Computed values

Q: What does PBE0-D3(BJ) give for the gas-phase reaction ReO3(OtBu) → ReO3 + OtBu?
A: The Re-O distance to the leaving ligand in the reactant is 1.828 Å, the total Wiberg-Mayer bond order to the leaving ligand is 0.87, the relaxed force constant of the bond that breaks is 490 N/m, the Bader charge on the leaving ligand in the reactant is -0.42 e and the electronic dissociation energy to unrelaxed fragments is 447 kJ/mol.